Eu1 O4 Pr1 Ti1 [P4/nmm] by r2SCAN+U → crystallographic density Dx 5.26 g cm⁻³, energy relative to the most stable decomposition products 238 meV/atom, D(EF) 0.82 per eV per atom
Ru1 Se6 Sn2 [P3m1] by r2SCAN+rVV10 → crystallographic density Dx 6.21 g cm⁻³, energy relative to the most stable decomposition products 86 meV/atom, E_coh per atom 3.71 eV per atom
Cu1 Nd2 O6 Rh1 [P2_1/c] by r²SCAN → crystallographic density Dx 7.67 g cm⁻³
O4 Sr1 Ti3 [C2/m] by r2SCAN+U → crystallographic density Dx 4.60 g cm⁻³, energy relative to the most stable decomposition products 99 meV/atom